adsorbate-free amorphous Al2O3, one impact of a neutral 35 eV Ar atom, incident along the normal, aimed at a point 0.1 Å from the middle of the widest gap between the top atoms, on a line that passes 0.60 Å from O 1.6 Å below the top and 1.78 Å from Al 1.7 Å below the top, slab at 0 K, at the moment of the greatest force on the projectile; PBEsol on r2SCAN geometries (remark: not checked against measurements; one trajectory, not a mean; a learned potential made the glass); potential energy referenced to the undisturbed surface and a distant projectile: 10.27 eV
dimerized Si(100) (2×1) with a single Br chemisorbed on every dimer atom, one impact of a neutral 25 eV Cl atom, incident along the normal, on a line that passes 0.93 Å from Br 2.1 Å above the top and 0.70 Å from Si at the top, slab at 0 K, at the moment of the greatest force on the projectile; r2SCAN meta-GGA (remark: not checked against measurements; one trajectory, not a mean); potential energy referenced to the undisturbed surface and a distant projectile: 10.90 eV
α-quartz SiO2(0001) with 9.7 geminal silanols per nm², after 6.3 exchanges per nm² of OH for F, one impact of a neutral 25 eV Ar atom, incident along the normal, on a line that passes 0.42 Å from F at the top and 1.70 Å from H 0.1 Å below the top, slab at 0 K, at the moment of the greatest force on the projectile; RPBE on r2SCAN geometries (remark: not checked against measurements; one trajectory, not a mean); potential energy referenced to the undisturbed surface and a distant projectile: 9.75 eV
monolayer of WSe2, one impact of a neutral 50 eV Ar atom, incident along the normal, aimed at a point 0.1 Å from the middle of the widest gap between the top atoms, on a line that passes 1.81 Å from Se at the top and 1.94 Å from Se at the top, slab at 0 K, at the moment of the greatest force on the projectile; r2SCAN meta-GGA (remark: not checked against measurements; one trajectory, not a mean); potential energy referenced to the undisturbed surface and a distant projectile: 14.94 eV
freestanding 1L h-BN, one impact of a neutral 25 eV F atom, incident along the normal, aimed at a point 0.1 Å from the highest B atom, on a line that passes 0.10 Å from B at the top and 1.38 Å from N at the top, slab at 0 K, at the moment of the greatest force on the projectile; RPBE on r2SCAN geometries (remark: not checked against measurements; one trajectory, not a mean); potential energy referenced to the undisturbed surface and a distant projectile: 14.57 eV
GaN (0001) bearing three Cl atoms for each four Ga atoms of the top layer, one impact of a neutral 35 eV Ar atom, incident along the normal, on a line that passes 1.42 Å from Cl 1.8 Å above the top and 0.16 Å from Ga 0.1 Å below the top, slab at 0 K, at the moment of the greatest force on the projectile; RPBE on r2SCAN geometries (remark: not checked against measurements; one trajectory, not a mean); potential energy referenced to the undisturbed surface and a distant projectile: 15.55 eV
bare Cu(111), one impact of a neutral 50 eV Ar atom, incident at 75° from the normal, on a line that passes 1.68 Å from Cu at the top and 0.98 Å from Cu at the top, slab at 0 K, at the moment of the greatest force on the projectile; r2SCAN meta-GGA (remark: not checked against measurements; one trajectory, not a mean); potential energy referenced to the undisturbed surface and a distant projectile: 4.25 eV
pristine (-111) facet of m-HfO2, one impact of a neutral 25 eV Ar atom, incident at 55° from the normal, on a line that passes 1.80 Å from Hf 1.2 Å below the top and 1.58 Å from O 0.4 Å below the top, slab at 0 K, at the moment of the greatest force on the projectile; RPBE on r2SCAN geometries (remark: not checked against measurements; one trajectory, not a mean); potential energy referenced to the undisturbed surface and a distant projectile: 10.52 eV
bare Ru(0001), one impact of a neutral 75 eV Ar atom, incident along the normal, on a line that passes 0.77 Å from Ru at the top and 1.30 Å from Ru 2.0 Å below the top, slab at 0 K, at the moment of the greatest force on the projectile; PBEsol on r2SCAN geometries (remark: not checked against measurements; one trajectory, not a mean); potential energy referenced to the undisturbed surface and a distant projectile: 36.36 eV